Calculated properties

With r2SCAN on r2SCAN+rVV10 geometries, we obtain for a vacuum-separated Hf<sub>0.5</sub>Zr<sub>0.5</sub>O<sub>2</sub> (101) slab containing 6 cation planes and constructed from the tetragonal structure (space group P42/nmc) (indexed on a 3.6 × 3.6 × 5.2 Å cell, Hf and Zr in alternate planes, with 2 H2O taken up on each face, doped with 2 Gd for Hf and 1 O vacancy per 45 Å² cell, dopants in the outermost cation layer at the face with the higher vacuum level before doping) (remark: the same calculation in r2SCAN+rVV10 missed its lab check) a segregation energy relative to the film center (negative if favorable) of -0.405 eV per Gd.